Simulation summary

single oxygen vacancy near the interface between (100)-oriented orthorhombic HfO$_{2}$ and the amorphous SiO$_{2}$ beneath it, 2-coordinated site (all Si) in amorphous SiO$_{2}$, 2.1 Å away from interface 2
functional: TASK
remark: one site in one model; shallow levels aren't counted
lowest-energy charge state with the Fermi level at the valence-band maximum of orthorhombic HfO$_{2}$: 2 e
favoured charge state with the Fermi level at the conduction band edge of orthorhombic HfO$_{2}$: 0.00 e

single oxygen vacancy near the interface between (100)-oriented orthorhombic HfO$_{2}$ and the amorphous Al$_{2}$O$_{3}$ beneath it, site bonded to 1 Al and 2 Hf, 0.1 Å on the orthorhombic HfO$_{2}$ side of interface 2
functional: TASK
remark: one site in one model; shallow levels aren't counted; includes a wider rearrangement of the stack
lowest-energy charge state with the Fermi level at the valence-band maximum of orthorhombic HfO$_{2}$: 2 e
favoured charge state with the Fermi level at the conduction band edge of orthorhombic HfO$_{2}$: -2 e